Formula; Symmetry; Functional; Remark; E_f [eV/atom]
ZnBeGe2N4; #82; LDA; doubtful: it includes the strain energy of another functional's geometry; -0.67
In5As4Sb; R3m; PET-MAD-S 1.6 (machine-learned potential); -; -0.34
Mg3GaN; Pm-3m; OFR2; -; -0.44
Zn3SeS2; #9; SevenNet-0+D3(BJ) (machine-learned potential); -; -0.80
NbSnPt2Se8; P2/m; LDA; doubtful: it includes the strain energy of another functional's geometry; -0.41
Al4NP2Bi; #115; LAK; -; -0.37
Mg2LaCuP3 (magnesium lanthanum copper phosphide); #194; PET-MAD-S 1.6 (machine-learned potential); -; -0.83
Lu2S2Se; Immm; PET-MAD-S 1.6 (machine-learned potential); -; -2.27
Zn2BeGe3As6; #5; HSE06; -; -0.22
GaB4N3P2; #8; PBEsol; -; -0.47
Sc-Ti-Fe compound ScTiFe4; #216; r²SCAN+rVV10; doubtful; -0.22
Mg2Zn2STe2Se; Pm; PET-MAD-S 1.6 (machine-learned potential); -; -1.00
B2Cl3I3; Pm; LDA; -; -0.73
MoPdSe4; P21/c; BEEF-vdW; -; -0.22
KNaMg2As2 (potassium sodium magnesium arsenide); #99; PBEsol; -; -0.64
ScGaB2N4; Cmmm; LDA; -; -0.02